Calculated properties

Q: What does MACE-MPA-0 (machine-learned potential) give for orthorhombic strontium orthostannate (Sr₂SnO₄) in Cmce, no. 64?
A: The enthalpy of formation is -2.54 eV/atom.